First-principles data

Within PBE, orthorhombic MoWO$_{5}$ (molybdenum tungsten oxide) [Amm2] is found to have a mean density of states in a window of roughly ±0.2 eV centred on E$_{F}$ of 0.328 states/eV per atom.